Calculated properties

Formula, Symmetry, Case, Method, Remark, Magnetization M [μB per atom]
(101̄0)-oriented Al₄Fe₇Ga surface, "P3̄m1, no. 164", 7.0 Å film, GGA-PBEsol, "doubtful: the cells may differ in a second way, such as a distortion that only some of them made, so their differences needn't come from the stated change", 1.21
Rb2VF2Cl4, C2/m, "(110) surface, 11.2 Å film", HSEsol, -, 0.11
Np2NSb, R-3m, "(11-20) surface, 8.3 Å film", GGA-PBEsol, -, 1.99
Co₆MoTi, "Pmm2, no. 25", -, r²SCAN, doubtful, 0.87
Cu₂Mn₂Rb₂STe₃, "C2, no. 5", -, HLE17, not the ground state, 1.00
Hf3V2S10, C2/m, -, rVV10, -, 0.13
(101̄0)-oriented Co₂Pd surface, "P6̄2m, no. 189", 7.8 Å film, HSEsol, "doubtful: the cells may be in different spin or electronic states, so their differences needn't come from the stated change", 1.42
HfFeGe, I4/mmm, "(001) surface, 13.1 Å film", optB86b-vdW, -, 0.53
Li₂Na₃O₄Ru, "C2, no. 5", -, GGA-PBEsol, -, 0.30
(001)-oriented CePtZn surface, "Pnma, no. 62", 7.9 Å film, GGA-PBEsol, -, 0.31
(100)-oriented Co₄Ni₅ surface, "I4/mmm, no. 139", 11.0 Å film, r²SCAN, -, 1.25
Al₂Co₃NiPtTi₃, "Cm, no. 8", -, GGA-PBEsol, -, 0.08